formula, symmetry, system, method, remark, result
FeCoC2O6, R-3, -0.8% biaxial strain in the (0001) plane, LDA, -, strain normal to the (0001) plane 1.069 %
CuInSi, No. 107, -, r²SCAN+rVV10, doubtful, density of states within about 0.2 eV of the Fermi level 0.413 states/eV per atom; mean Fermi velocity 10.63 10⁵ m/s